Simulation summary

GW (G₀W₀@PBEsol) predicts that BaZrO₃ (I4/mcm) has a calculated lowest direct bandgap of 4.823 eV. Experiment gives BaZrO3 (cubic perovskite, Pm-3m) a smallest direct gap of 5.3 eV (Gamma-Gamma). r2SCAN gives BiSbO₄ (Cmmm) a harmonic average of the effective mass of holes over crystal directions of 0.703 m₀. PBE0@PBE predicts that ZnSnO₂ (Pmm2) (at 4 gigapascals) has a calculated band gap of 2.25 eV. PBE+D3 gives SnGe₃Si₂N₈ (Pm) ([001]–[010] shear strain: +3%) (remark: doubtful) a harmonic average of the effective mass of holes over crystal directions of 1.480 m₀.